Calculated properties

PBEsol+DMFT gives monoclinic RuCo2Ni (Cm) a largest lasting moment of a d shell in the paramagnet of 0.603 μB, a largest instantaneous moment of a d shell of 1.587 μB and a mass enhancement of the quasiparticles of 1.839.
SevenNet-l3i5 (machine-learned potential) predicts that orthorhombic BaNi2Ga5 (Immm) has a shear modulus (Hill average) of 17.88 GPa, a Young's modulus (Hill average) of 47.69 GPa, a Poisson's ratio (Hill average) of 0.334, a longitudinal speed of sound in a polycrystal of 3.271 km/s, a transverse speed of sound in a polycrystal of 1.633 km/s and an elastic Debye temperature of 205.6 K.
r²SCAN+rVV10 predicts that monoclinic WTi3S7Te (Pm) has a mean distance from the Ti site to its 6 nearest neighbours of 2.460 Å.
DFT-PBEsol predicts that tetragonal Ni9ZnBi2 (P4/mmm) has a transverse speed of sound in a polycrystal of 2.509 km/s and an elastic Debye temperature of 360.1 K.
DFT (r2SCAN) predicts that trigonal Sr3Sc2TiO9 (P-3m1) has a volume of 13.2 Å³/atom.
rSCAN predicts that Ti3Sn (Pm-3m) has a density of states within about 0.2 eV of the Fermi level of 1.235 states/eV per atom.
optB88-vdW predicts that Sc2InTe (R3m) has a formation energy of -0.65 eV/atom.
r²SCAN+D3(BJ) predicts that trigonal Sr3Ga3Ge2TaO14 (P321) (+3% (0001) biaxial strain) has an energy relative to the unstrained cell of 11.75 meV/atom and a mean in-plane stress, positive in tension of 4.486 GPa.